{"compound": "Al₂Ga₂Ba₂Se₇S", "space_group": "Cm", "method": "rev-vdW-DF2", "ΔE_mix vs. P4/nbm BaGaAlS₄ and P4/nbm BaGaAlSe₄ [meV per atom]": 1.834}